Simulation summary

Q: What does DFT (PBEsol) give for the (001) surface of Ta2NbC3 [I4/mmm] (13.5 Å film) (remark: doubtful: it includes the strain energy of another functional's geometry)?
A: The E_surf is 1.81 J m-2.